Calculated properties

compound & symmetry & case & functional & remark & result \\
\hline
amorphous In-Ga oxide (In:Ga = 1:5) & - & O atom (bonded to 1 In and 2 Ga; 3.62 Å from the defect) at an O vacancy holding two H (charge 0; as two H on metals; the missing O was bonded to 3 Ga; nearest metals Ga at 2.0 Å, Ga at 2.1 Å, Ga at 2.5 Å, Ga at 3.4 Å and In at 3.5 Å) & r²SCAN & not checked against measurements; a learned potential made the glass; with the core hole its sign may differ & initial-state O 1s binding-energy shift (relative to its element's mean in the defect-free film) -0.10 eV; initial-state O 1s binding-energy shift (relative to the same atom without the defect) -0.05 eV \\
alpha-Al$_{2}$O$_{3}$ & R$\bar{3}$c & La$_{\mathrm{Al}}$–Ga$_{\mathrm{Al}}$, charge +1, spin 1/2, about C1 symmetry, nucleus: O with 3 Al at 1.87 to 2.00 Å and 1 O at 2.13 Å, with the most spin & HSE06 & - & net p spin on the atom (in its PAW sphere) 0.495 electrons \\
α-cristobalite SiO2(101) with 4.9 NH2 per nm² & - & etch step (*O)3Si(NH2) + HF(g) + HF(g) → (*O)2SiF(NH2) + *OH + HF(g) (HF breaking the Si-O back bond, with a second HF as the proton's relay), 1.63 nm² cell & HSE06-D3(BJ)//r2SCAN+rVV10 with a CCSD(T) cluster correction & not checked against measurements; a better way to the gas may need less; the surface is metastable, as it has a lower form & desorption energy of the gaseous product 0.56 eV \\
substitutional Zn on the Zr site in amorphous Ni$_{50}$Zr$_{50}$ & - & mean value over the sites sampled & r²SCAN & this method missed its lab check; a learned potential made the glass; only 1 site gave a value; sites were chosen for an easy hop of the host's atom & activation energy of the vacancy hop relative to Zr's own (barrier difference less binding) 0.27 eV \\
bixbyite In2O3 & Ia-3 & Tc on In's site, charge +1, spin 3/2, on the In site with 6 O at a mean 2.18 Å, about S6 symmetry, nucleus: In with 6 O at 2.12 to 2.22 Å, 3.84 Å from the atom with the most spin, mean of 6 alike & DD-PBE0 on HSE06 geometries & the isotropic part lacks core polarization & isotropic ¹¹⁵In hyperfine coupling a 15.0 MHz; axial ¹¹⁵In hyperfine coupling b (A∥ = a + 2b) 0.71 MHz \\
zinc-blende AlAs & F-43m & C on As's site next to Te on As's site, charge 0, atom: C with 4 Al at 1.99 to 2.02 Å, part of the defect & r2SCAN ΔSCF & such values missed their lab check; one k-point can split like atoms by about 0.3 eV & core-level C 1s binding-energy shift (relative to C on As's site at charge -1) 0.36 eV; initial-state part of the C 1s shift (relative to C on As's site at charge -1) 0.36 eV; final-state (screening) part of the C 1s shift (relative to C on As's site at charge -1) 0.00 eV \\
HfO2 & Pca21 & Mg on Hf's site next to a vacancy of O, charge -1, spin 1/2, on the O site with 3 Hf at a mean 2.10 Å, about C1 symmetry, nucleus: O with 3 Hf at 2.06 to 2.15 Å and 1 Mg at 2.47 Å, 4.18 Å from the atom with the most spin & r2SCAN on HSE06 geometries & the electron may be partly the host's own & quadrupole coupling eQVzz/h of ¹⁷O -1.33 MHz; net spin on the atom (in its Voronoi cell) 0.026 electrons \\
CdTe & - & Re$_{\mathrm{Cd}}$ defect, net magnetization 4 μB (q = +1), 5 μB (q = 0), metastable geometry for q = +1 & HISS & such barriers missed their lab check, and real ones can be far lower & classical capture barrier from the configuration-coordinate curves (electron capture at charge +1) 0.54 eV; Marcus capture barrier (electron capture at charge +1) 0.61 eV; Marcus capture barrier (hole capture at charge 0) 0.03 eV \\
beta-Ga$_{2}$O$_{3}$ & - & Ti$_{\mathrm{Ga}}$–Li$_{\mathrm{Ga}}$, charge +2, spin 3/2, on the Ga site with 4 O at a mean 1.84 Å and the Ga site with 6 O at a mean 2.00 Å, about Cs symmetry, nucleus: Ga with 6 O at 1.93 to 2.05 Å, 2.03 Å from the atom with the most spin, mean of 2 alike & HSE06 & the ground state is unsure & quadrupole coupling eQVzz/h of ⁶⁹Ga 13.1 MHz; field-gradient asymmetry η 0.66; net spin on the atom (in its Voronoi cell) -0.007 electrons; net s spin on the atom (in its PAW sphere) -0.004 electrons; net p spin on the atom (in its PAW sphere) -0.007 electrons \\
SiH$_{3}$SiHSiH$_{3}$ on the Si-terminated IrSi(011) surface (axes b < a < c) with a precoverage of 5.1 F per nm² & - & slab cell with a surface area of 1.57 nm² & r2SCAN+rVV10//rev-vdW-DF2 & the same calculation in rev-vdW-DF2 missed its lab check on clean surfaces; a bond is so stretched that an adsorbate may be little more than its pieces; an adsorbed state may be short-lived & formation energy (against SiH4(g) and H2(g)) -2.56 eV \\
a-In–Ga–Zn–O with cation ratio In:Ga:Zn = 1:3:2 & - & O atom (bonded to 2 In and 1 Zn; to 2 In and 2 Zn without the defect; 3.78 Å from the defect) at interstitial H (charge +1; as a hydroxyl; nearest metals Ga at 2.3 Å, Zn at 2.4 Å, Zn at 2.4 Å, Ga at 2.7 Å and Zn at 2.7 Å) & HSE06 on r2SCAN geometries & such values missed their lab check; a learned potential made the glass & quadrupole coupling C_Q of ¹⁷O 4.35 MHz \\
the reaction SiH3Cl* → SiH2Cl* + H* on Si-terminated CoSi2(111) precovered with 3.4 (EtCp) per nm² & - & 1.49 nm² cell & RPBE//rev-vdW-DF2 & the layer has a lower arrangement that the search missed; the clean surface's cell may differ in width; DFT didn't follow the whole path; the clean surface's value is doubtful; it binds differently on the clean surface & energy of the transition state less that on the clean surface, both relative to the gas 1.62 eV \\
gas-phase TS for protolytic formation of WF$_{4}$I$_{2}$ from WF$_{5}$I and HI with release of HF & - & along the singlet reaction coordinate & ωB97X-D3(BJ) & - & H-F distance (forming bond) 1.30 Å; H-F Mayer bond order (forming bond) 0.26 \\
HfZrO4 & Pc & Si on Hf's site next to Si on Hf's site, polar orthorhombic phase, Hf and Zr in alternate (001) planes, charge +1, spin 1/2, about C1 symmetry, nucleus: Si with 4 O at 1.64 to 1.67 Å, part of the defect, 2.88 Å from the atom with the most spin & DD-PBE0 on HSE06 geometries & a lower, rearranged state exists; the isotropic part lacks core polarization & isotropic ²⁹Si hyperfine coupling a 2.59 MHz; axial ²⁹Si hyperfine coupling b (A∥ = a + 2b) -0.36 MHz \\
reaction 6 AlH3(N(CH3)3)(g) + 1/2 [ScBr3]2(g) → Al3Sc(s) + 3 AlBr(g) + 6 N(CH3)3(g) + 9 H2(g) & - & - & CCSD(T) with measured sublimation enthalpies and rev-vdW-DF2's formation energy of the solid & - & reaction enthalpy at 298 K 5.54 eV \\
A-La$_{2}$O$_{3}$ & - & Y$_{\mathrm{La}}$–Al$_{\mathrm{La}}$, charge -1, spin 1/2, about Cs symmetry, nucleus: Al with 4 O at 1.78 to 1.82 Å, 1 Y at 3.19 Å and 2 La at 3.24 Å, part of the defect, 3.19 Å from the atom with the most spin & r2SCAN on HSE06 geometries & the isotropic part lacks core polarization & isotropic ²⁷Al hyperfine coupling a 15.7 MHz; axial ²⁷Al hyperfine coupling b (A∥ = a + 2b) 0.44 MHz \\
aqueous-phase HF attack that cleaves the Ti–O bond of the Ti-silicate model cluster Ti(OSiH$_{3}$)$_{2}$(OH)-OSiH$_{3}$ & - & pathway with the entering group first bound to the metal, at 1 M etchant with 3 more explicit waters & ωB97M-V/C-PCM//B3LYP-D4 & this method missed its lab check; the metal has fewer neighbors than in many solids, so may react far more easily than its film; the metal may hold too few waters; ωB97M-V's barriers on metals are below measured ones; forms with a further bridge, which can be much lower, were left out & Gibbs energy barrier at 25 °C (largest rise from the reactants or any minimum reached first) 53.2 kJ/mol; log10 of the Eyring rate per bond in s⁻¹ (25 °C, 1 mol/L of etchant) 3.5 \\
cubic Y2O3 & Ia-3 & Ge on Y's site next to interstitial O, charge 0, spin 1/2, on the Y site with 6 O at a mean 2.28 Å, about C1 symmetry, nucleus: O with 1 Ge at 1.75 Å and 3 Y at 2.43 to 3.03 Å, 2.19 Å from the atom with the most spin & HSE06 & this charge is never the stable one & principal ¹⁷O hyperfine value (smallest in size) -88.0 MHz; principal ¹⁷O hyperfine value (middle in size) -88.5 MHz; principal ¹⁷O hyperfine value (largest in size) -156 MHz; core-polarization part of the isotropic ¹⁷O hyperfine coupling 18.1 MHz \\
AbC AcB-stacked PtSSe on SnS$_{2}$, with PtSSe ordered Se-Pt-S from the bottom & - & atomic planes listed from the bottom, A/B/C for anions, layers strained to share one in-plane unit cell & r2SCAN+rVV10 & not checked against measurements & interlayer spacing between the facing atomic planes 3.111 Å; electrostatic potential step (vacuum above minus below) -703.6 mV; interlayer shear mode of rigid layers 16.9 cm-1; interlayer breathing mode of rigid layers 29.3 cm-1; electron transfer from the lower layer to the upper -1.72 ×10¹² cm⁻² \\
ZnSe & - & Fe$_{\mathrm{i}}$ defect, defect conc. 1E20/cm3, q = +1, 3 unpaired e⁻, excl. free-carrier scattering & HSE06 (partly with r2SCAN force constants) + T-matrix and Boltzmann transport & the same calculation in r2SCAN missed its lab check on dopants that give free carriers; the defect's scattering is probably a little low; leaves out scattering by the defect's spin or reorientation & mean phonon-defect scattering rate (0.5 THz) 0.056 ns⁻¹; mean phonon-defect scattering rate (1 THz) 1.6 ns⁻¹; mean phonon-defect scattering rate (1.5 THz) 22 ns⁻¹; mean phonon-defect scattering rate (2 THz) 44 ns⁻¹; mean phonon-defect scattering rate (3 THz) 44 ns⁻¹ \\
Ru(dmbd)(CO)3 adsorbed on Al/Ru-terminated RuAl(110) & - & dmbd: 2,3-dimethylbutadiene & rev-vdW-DF2 & this method missed its lab check on binding energies; some starts fell apart, so it may be short-lived & harmonic free energy of adsorption at 10 Pa (200 °C) -1.50 eV; harmonic free energy of adsorption at 10 Pa (300 °C) -1.16 eV; harmonic free energy of adsorption at 10 Pa (400 °C) -0.83 eV \\
COOH on the (321) surface of molybdenum precovered with 1.2 C$_{6}$H$_{6}$ species per nm² & - & slab cell with a surface area of 1.67 nm² & rev-vdW-DF2 & - & shortest bond from adsorbate O to surface Mo 2.19 Å; shortest bond from adsorbate C to surface Mo 2.12 Å; longest O-C bond length within the adsorbate 1.36 Å; O-H bond length within the adsorbate 0.98 Å \\
a-InGaZnO$_{4}$ cooled at a rate of 3 × 10¹² K/s & - & O atom (of a hydroxyl; neighbours Zn at 2.10 Å (which has 4 O), In at 2.17 Å (5 O), In at 2.65 Å (6 O); H at 0.974 Å; 0.97 Å from the defect) at interstitial H (charge +1; as a hydroxyl; nearest metals Ga at 2.4 Å, Zn at 2.5 Å, In at 2.6 Å, In at 3.1 Å and Zn at 3.1 Å) & HSE06 on r2SCAN geometries & such values missed their lab check; a learned potential made the glass & quadrupole coupling C_Q of ¹⁷O -5.60 MHz; field-gradient asymmetry η 0.41 \\
interstitial-type O defect near the boundary of non-crystalline HfO$_{2}$ on non-crystalline InGaZn$_{4}$O$_{7}$ & - & distance 1.6 Å into a-HfO$_{2}$ from interface 2, bonding: 1 O (q = +2), 1 Hf + 1 In + 2 Zn (q = -2) & HISS & one site in one model; its depth differs with its charge; the same calculation in HSE06 missed its lab check & transition level above valence band of amorphous InGaZn4O7 (+2/+1) 1.27 eV \\